formula	system	theory	remark	result
α-cristobalite SiO2(101) with 4.9 single silanols per nm²	etch step (*O)SiF3 + NH3(g) → *OH + SiF3(NH2)(g) (NH3 breaking the last Si-O back bond; once the site has reacted with 2 HF), 1.63 nm² cell	RPBE//r²SCAN+rVV10	not checked against measurements	E_ads of the reactant (negative if bound) -0.30 eV; energy of reaction for infinitely separated reactants and products 0.26 eV; reaction energy ΔE at the most favourable site found (isolated reactants to isolated products) 0.21 eV; energy of the adsorbed products relative to the separated reactants 0.20 eV; desorption energy of the gas-phase product 0.06 eV
low-density a-InGaZnO4 model with ρ = 4.75 g·cm⁻³	Zn atom (bonded to 4 O at 1.85 to 2.18 Å), undefected host, quenched structure no. 3	r²SCAN	such values missed their lab check; a learned potential made the glass	⁶⁷Zn NMR quadrupolar coupling parameter C_Q -35.0 MHz; quadrupolar asymmetry 0.34